- first intermediate in the aqueous cleavage of the Si-Si bond of SiH(SiH3)(OH)-SiH3 (a cluster model of silicon) by HF2⁻, 3 further explicit waters, etchant at 1 mol/L, associative path; at this point: adduct: ωB97M-V/SMD//B3LYP-D4 Si-Si Wiberg bond order (bond to the leaving group) 0.95, intrinsic atomic orbital charge on the central Si 0.73 e, intrinsic atomic orbital charge on the leaving Si 0.32 e, Si-F Wiberg bond order (new bond) 0.34
- second transition state in the aqueous cleavage of the Si-Si bond of SiH2(OH)-SiH2PH2 (a cluster model of phosphorus-doped silicon) by HF, 3 further explicit waters, etchant at 1 mol/L, associative path; at this point: Si-Si breaks and 2 H transfers: ωB97M-V/SMD//B3LYP-D4 Si-Si Wiberg bond order (bond to the leaving group) 0.14, intrinsic atomic orbital charge on the central Si 1.41 e, intrinsic atomic orbital charge on the leaving Si -0.20 e
- first intermediate in the aqueous cleavage of the Si-Si bond of SiH2(OH)-Si(OH)3 (a cluster model of silicon) by water, 3 further explicit waters, in pure water, associative path; at this point: adduct: ωB97M-V/SMD//B3LYP-D4 Si-Si Wiberg bond order (bond to the leaving group) 0.85, intrinsic atomic orbital charge on the central Si 0.83 e, intrinsic atomic orbital charge on the leaving Si 1.45 e
- the first transition state in the aqueous cleavage of the Si-Si bond of SiH2(SiH3)-SiH3 (a cluster model of silicon) by HF with acetic acid, 3 further explicit waters, etchant at 1 mol/L, its parts already together, associative path; at this point: Si-F forms and 3 H transfers: ωB97M-V/SMD//B3LYP-D4 Si-Si Wiberg bond order (bond to the leaving group) 0.84, intrinsic atomic orbital charge on the central Si 0.50 e, intrinsic atomic orbital charge on the leaving Si 0.20 e, Si-F Wiberg bond order (forming bond) 0.26